Crystal	Symmetry	System	Functional	Electron affinity χ [eV]
GeSiO4	I41md	(110) surface, 4.3 Å film	r²SCAN	5.4